Computed values

Calculations on a Se atom (bonded to 3 W at 2.49 to 2.54 Å; 3.1 Å from the defect's centre; 1.7 Å into the monolayer WSe2 from the interface) at a Se vacancy (charge 0; 1.6 Å into the monolayer WSe2 from the interface) in a stack of amorphous HfO2 on monolayer WSe2 with HSE06 on HSE06+D3(BJ) geometries (remark: one small model of the interface) yield a q_IAO(Se) in the ground state of -0.12 e.